DFT results

Compound; Case; Functional; Remark; Result
sulfur diffusion along the CSL heterointerface of Cu(111) and O-terminated low-quartz SiO2(0001); lattices matched 4:1 by surface cells, in-plane rotation 0°, SiO2 lattice strained to fit by 2.8% and 2.8%; DFT-PBEsol; "the same calculation in r2SCAN missed its lab check; an idealized interface"; "energy difference between substitutional S and the most stable state of S there 0.12 eV; ΔE(S_Cu–V_Cu) vs. the lowest-energy S configuration there 0.00 eV; ΔE_int for S (interstitial or interstitialcy, relative to the most stable S state there) 0.61 eV"
sulfur diffusion along the coincidence-site-lattice interface between copper (111) and nitrogen-terminated TiN(111); lattices matched 4:3 by surface cells, in-plane rotation 30°, TiN lattice strained to fit by -2.4% and -2.4%; DFT-r2SCAN; "this method missed its lab check; an idealized interface"; "energy difference between substitutional S and the most stable state of S there 0.05 eV; ΔE(S_Cu–V_Cu) vs. the lowest-energy S configuration there 0.00 eV"